{"formula": "Ga₂N₂NbZr₃", "sg": "No. 156", "xc": "SevenNet-0 (machine-learned potential)", "bulk elastic modulus [GPa]": 149}